* CuAg2Co2(001) slab (C2/m), 5.5 Å film: HSE06 hybrid DFT net magnetic moment μ 0.86 μB/atom
* V2Ga2O7(010) slab (C2/m), 12.8 Å film: DFT (PBEsol) net magnetic moment μ 0.18 μB/atom
* IrF4(100) slab (Fdd2), 7.0 Å film: HISS net magnetic moment μ 0.47 μB/atom
* MnS2 (R-3m): DFT-LDA (remark: doubtful: it relaxed to a cell whose proportions differ from the given one's by over 8%) net magnetic moment μ 0.81 μB/atom
* In6CuCo2Ni6 (R-3): SOGGA11 net magnetic moment μ 0.30 μB/atom
* gamma-MnO2(001) slab (C2/m), 10.5 Å film: r2SCAN meta-GGA (remark: not the ground state) net magnetic moment μ 1.00 μB/atom
* Fe7Si (I4/mmm), (100) surface, 7.9 Å film: r2SCAN meta-GGA net magnetic moment μ 2.19 μB/atom
* CoLaPO(100) slab (P4/nmm), 9.7 Å film: MS0 net magnetic moment μ 0.02 μB/atom
* HfMn2O3 (P-62c): r2SCAN meta-GGA net magnetic moment μ 1.34 μB/atom
* CoMgO3 (R-3): optPBE-vdW net magnetic moment μ 0.20 μB/atom
* Mn2MoB4(100) slab (Immm), 6.0 Å film: HSE06 hybrid DFT net magnetic moment μ 0.83 μB/atom
* AlCo2CrY2 (C2/m): DFT (PBEsol) net magnetic moment μ 0.35 μB/atom
* Mn4Pt2CuAg (C222): r2SCAN+rVV10 (remark: not the ground state) net magnetic moment μ 2.13 μB/atom
* NiSb2O6 (P42/mnm), (100) surface, 7.0 Å film: DFT (PBEsol) net magnetic moment μ 0.22 μB/atom
* Np3YSb4 (Pm-3m): DFT-LDA net magnetic moment μ 1.47 μB/atom
* Ag3Ni2PtO6(010) slab (C2/m), 13.5 Å film: r2SCAN meta-GGA net magnetic moment μ 0.25 μB/atom